First-principles data

Calculations on FePt₆Zn(112) surface (space group P4/mmm) with DFT-r2SCAN yield a surface energy γ of 1.72 J/m2. With r2SCAN+rVV10, we obtain for InTeS(011) surface (space group P2₁/c) a surface energy γ of 0.44 J/m2. With DFT-PBEsol, we obtain for the (301) surface of RhCu8 (space group I4/mmm) a surface energy γ of 1.72 J/m2. Calculations on CoPd₇(112) surface (space group I4/mmm) with DFT-r2SCAN yield a surface energy γ of 1.72 J/m2. Calculations on L10 CoNi(101) surface (space group P4/mmm) with DFT-r2SCAN yield a surface energy γ of 2.28 J/m2. With DFT-r2SCAN, we obtain for the (10-11) surface of Y3CuSiS7 (space group P63) a surface energy γ of 0.72 J/m2. With DFT-r2SCAN, we obtain for V₂AlC MAX phase(10-11) surface a surface energy γ of 2.53 J/m2. Calculations on the (11-26) surface of CoMnN2 (space group R-3m) with DFT-r2SCAN yield a surface energy γ of 1.83 J/m2. With r2SCAN+rVV10, we obtain for POClF₂(211) surface (space group Pnma) a surface energy γ of 0.11 J/m2. Calculations on Ag₃PSe₄(010) surface (space group Pmn2₁) with DFT-r2SCAN yield a surface energy γ of 0.14 J/m2. With DFT-r2SCAN, we obtain for Co₃CdN(211) surface (space group Pm-3m) a surface energy γ of 1.68 J/m2. With r2SCAN+rVV10, we obtain for Pt₃Te₂(10-10) surface (space group R32) a surface energy γ of 0.99 J/m2. With DFT-r2SCAN, we obtain for Y₃ZnIn₂(103) surface (space group P4/mmm) a surface energy γ of 1.04 J/m2. Calculations on the (10-11) surface of K4MnF6 (space group R-3c) with r2SCAN+U yield a surface energy γ of 0.40 J/m2. Calculations on CaSnSe₂(10-17) surface (space group R-3m) with r2SCAN+rVV10 yield a surface energy γ of 0.41 J/m2. Calculations on P₂Br₄(110) surface (space group P-1) with r2SCAN+D4 yield a surface energy γ of 0.09 J/m2. Calculations on θ-Ni₂Si(10-13) surface (no spin) with DFT-r2SCAN yield a surface energy γ of 1.99 J/m2. Calculations on the (101) surface of orthorhombic Sb2Se3 (space group Pnma) with r2SCAN+rVV10 yield a surface energy γ of 0.27 J/m2. Calculations on YNiBC(001) surface (space group P4/nmm) (no spin) with DFT-PBEsol yield a surface energy γ of 1.48 J/m2. Calculations on the (010) surface of Ag2HgTeBr2 (space group Cmc21) with r2SCAN+rVV10 yield a surface energy γ of 0.28 J/m2. With DFT-r2SCAN, we obtain for Na₄Fe₃AlO₈(10-1) surface (space group P1) (remark: may be polar) a surface energy γ of 1.19 J/m2. Calculations on chalcopyrite CdSnP₂(100) surface (space group I-42d) with DFT-r2SCAN yield a surface energy γ of 0.72 J/m2. With DFT-r2SCAN, we obtain for Fe₃Al₂Si₄(010) surface (space group Cmcm) (no spin) a surface energy γ of 1.95 J/m2. Calculations on CsLiZn₃O₄(20-1) surface (space group Cm) with DFT-r2SCAN (remark: may be polar) yield a surface energy γ of 0.41 J/m2.